First-principles data

According to LAK ΔSCF on r²SCAN geometries, an O atom (neighbours Zn at 1.85 Å (which has 3 O), Zn at 1.97 Å (5 O), In at 2.09 Å (5 O); 2.97 Å from the defect) at an O vacancy (charge +2; the missing O was bonded to 2 In, 1 Ga and 1 Zn; nearest metals Zn at 2.5 Å, In at 2.5 Å, Ga at 2.7 Å, In at 2.8 Å and Zn at 3.1 Å) in amorphous form of InGaZnO4 (remark: not checked against measurements; a learned potential made the glass; without the cell's charged background, about 0.2 eV higher per unit of positive charge) has an O 1s binding energy relative to the average for oxygen in the defect-free film of -0.30 eV.
At the PBEsol ΔSCF on r²SCAN+rVV10 geometries level, an O atom (in C8H8O2Ru; bonded to C; accepting an H bond from O; one of 2 alike) of the adsorbed product of the step Ru(chd)(CO)3 → Ru(chd)(CO)2* + CO (chd = 1,3-cyclohexadiene) on α-cristobalite SiO2(101) with 4.9 single silanols per nm² (coverage 0.61 per nm²) (remark: not checked against measurements; the product may have lower forms) shows a core-level O 1s binding-energy shift (relative to O bonded to C in gaseous Ru(chd)(CO)3) of -0.95 eV.
At the HSE06 ΔSCF on r²SCAN geometries level, the Si-vacancy pair (Si_{Al}–V_{O}) in alpha-Al2O3 (space group R-3c, no. 167) (charge -1, atom: O with 1 Si at 1.84 Å and 3 Al at 1.86 to 2.14 Å, 1.8 Å from the defect) (remark: such values missed their lab check) shows a ΔE_B(O 1s) relative to the perfect crystal of -0.03 eV.